Computed values

Task: estimate the PBE+D3(BJ) result for InAlO3 (space group #12) (remark: doubtful).
Answer: hole eff. mass (directional harmonic avg.) 5.958 m_e

Q: What does r2SCAN give for YGaO3 (space group #167)?
A: The hole eff. mass (directional harmonic avg.) is 1.259 m_e.

Task: estimate the PBE result for Mg3SnGe2Si2N8 (space group #1) (remark: doubtful).
Answer: hole eff. mass (directional harmonic avg.) 1.070 m_e

Task: estimate the r2SCAN result for HfZrSn2O8 (space group #25) (remark: doubtful: two programs disagree under PBEsol).
Answer: hole eff. mass (directional harmonic avg.) 4.637 m_e